When RuCuGa2 [Cmme] is calculated with r²SCAN, the abs. cross section per particle volume (small sphere in water, 400–700 nm) is 9.5 μm²/μm³ and the abs. cross section per particle volume (small sphere in water, 700–1350 nm) is 6.0 μm²/μm³.
We ran r²SCAN on Ca2NiCu3 [P63/mmc] and found that its abs. cross section per particle volume (small sphere in water, 400–700 nm) is 26 μm²/μm³ and its abs. cross section per particle volume (small sphere in water, 700–1350 nm) is 5.2 μm²/μm³.